| Formula | Space group | Theory | Remark | Result |
|---|---|---|---|---|
| CsRbH4N2 | Pm | HSE12 | - | calculated smallest direct gap 3.800 eV |
| monoclinic Mn6SSe2Te3 | Pm, no. 6 | r²SCAN | not the ground state | ⟨d⟩ from the Mn site to its 4 NNs 2.646 Å |